Computed values

According to binary-encounter-Bethe (BEB) theory on G0W0 levels//ωB97X-D3(BJ), gaseous N2 (name: nitrogen) (remark: not checked against measurements) has a 500 eV total electron ionisation (EI) cross-section of 1.49 Å² and a 1000 eV total electron ionisation (EI) cross-section of 0.928 Å².